a-InGaZnO4 (cooling rate 3 K/ps), O atom (bonded to 1 In, 1 Ga and 2 Zn; to 1 In, 2 Ga and 1 Zn without the defect; 3.66 Å from the defect) at interstitial H (charge -1; as a hydroxyl; nearest metals Ga at 2.4 Å, In at 2.5 Å, Zn at 2.6 Å, In at 2.6 Å and Ga at 3.5 Å) by LAK on r2SCAN geometries (remark: such values missed their lab check; a learned potential made the glass; metals trap two of the electrons, and in HSE06 such forms are almost never as stable as charge +1; includes a lasting rearrangement of the glass) => electric quadrupole coupling constant C_Q of the O-17 nucleus -3.72 MHz